{"compound": "the Σ21 (541)[-111] symmetric tilt grain boundary in fcc Cu", "method": "r²SCAN", "shortest Cu–Cu interatomic distance [angstrom]": 2.25}